DFT results

MoF₆/α-cristobalite SiO₂(101), surface groups: 2.4 OSiMe3 nm⁻² + 2.4 OH nm⁻², adsorbed as the whole molecule, 0.61 per square nanometre; CCSD(T)-corrected RPA+rSE//r2SCAN+rVV10 (remark: not checked against measurements; one of several forms of this termination); Ead (negative values indicate attraction to the surface): -0.38 eV
AsH₃ adsorbate on a bare silicon (100) substrate, p(2×2) buckled-dimer surface, adsorbed as the whole molecule, 0.85 per square nanometre; ωB97M-V//r2SCAN+rVV10 (remark: the same calculation in r2SCAN+rVV10 missed its lab check; at best metastable, as a reacted form is lower in r2SCAN+rVV10); Ead (negative values indicate attraction to the surface): -1.03 eV
AlMe3 adsorbed on bare α-Al2O3(0001), adsorbed as the whole molecule, 0.73 per square nanometre; ωB97M-V//r2SCAN+rVV10 (remark: not checked against measurements; counts from the monomer, though the vapour can be largely dimers; at best metastable, as a reacted form is lower in r2SCAN+rVV10); Ead (negative values indicate attraction to the surface): -3.85 eV
OH adsorbed on hydroxylated monoclinic HfO2(-111), with 2.3 terminal OH and 2.3 bridging OH per nm², adsorbed as the whole molecule, 0.76 per square nanometre; r2SCAN+rVV10 (remark: not checked against measurements); Ead (negative values indicate attraction to the surface): -1.78 eV
Mo(PhEt)2 adsorbed on Mo(110) precovered with 9.1 O per nm², 1.75 nm² cell, PhEt: ethylbenzene; rev-vdW-DF2 (remark: this method missed its lab check on clean surfaces; includes a transfer of charge that depends on the cell, and is probably overstated); adsorption energy, with more negative values meaning stronger binding: -1.76 eV
CH₂NH adsorbed on the Ni/Si-terminated NiSi(111) surface; RPBE//rev-vdW-DF2 (remark: the same calculation in rev-vdW-DF2 missed its lab check); adsorption energy, with more negative values meaning stronger binding: -1.69 eV; formation energy relative to CH₄(g), NH₃(g) and H₂(g): 0.76 eV
HCN(ads) on Co(0001); RPBE//rev-vdW-DF2 (remark: the same calculation in rev-vdW-DF2 missed its lab check); adsorption energy, with more negative values meaning stronger binding: -1.01 eV; formation energy relative to CH₄(g), NH₃(g) and H₂(g): 2.19 eV
octafluorocyclobutane adsorbed on hydroxylated hexagonal La2O3(0001), with 10.0 OH per nm², adsorbed as the whole molecule, 0.83 per square nanometre; RPBE-D3//r2SCAN+rVV10 (remark: not checked against measurements; one of several forms of this termination; the surface is metastable, as it has a lower form; a bond of the surface opens); Ead (negative values indicate attraction to the surface): -0.29 eV
Co(CO)₃(NO) adsorbate on a bare germanium (100) substrate, p(2×2) buckled-dimer surface, adsorbed as the whole molecule, 0.78 per square nanometre; HSE06-D3//r2SCAN+rVV10 (remark: the same calculation in r2SCAN+rVV10 missed its lab check); Ead (negative values indicate attraction to the surface): -1.24 eV
Hf(NEtMe)4 adsorbed on bare Ir(111), adsorbed as the whole molecule, 0.63 per square nanometre; vdW-DF2 (remark: the same calculation in r2SCAN+rVV10 missed its lab check); Ead (negative values indicate attraction to the surface): -1.74 eV
HNMe2 adsorbed on hydroxylated monoclinic ZrO2(-111), with 4.5 bridging OH per nm², adsorbed as the whole molecule, 0.75 per square nanometre; r2SCAN+rVV10 (remark: not checked against measurements); Ead (negative values indicate attraction to the surface): -1.37 eV
C2H6 adsorbed on Si0.5Ge0.5(100)-(2×1), with one H on each dimer atom, coverage 0.82 per nm², intact; RPBE-D3//r2SCAN+rVV10 (remark: not checked against measurements; one random arrangement of the alloy); Ead (negative values indicate attraction to the surface): -0.20 eV